DFT-r2SCAN run on In-site Al near the a-Al2O3/a-In3GaZn2O8 interface, 2.3 Å from interface 1 in a-In3GaZn2O8, coordinated by 5 O (remark: one site in one model; the glass itself may hold the carrier; involves a charge at which the stack's own anions bond to each other; the same calculation in HSE06 missed its lab check) finished: (+2/0) charge transition level above the VBM of amorphous In3GaZn2O8 = 0.07 eV
DFT-r2SCAN run on O-site C near the a-HfO2/a-In3GaZn2O8 interface, a-In3GaZn2O8 side of interface 1, d = 0.5 Å (remark: one site in one model; one charge is only metastable; the glass itself may hold the carrier; the same calculation in HSE06 missed its lab check) finished: (-1/-2) charge transition level above the VBM of amorphous In3GaZn2O8 = 2.03 eV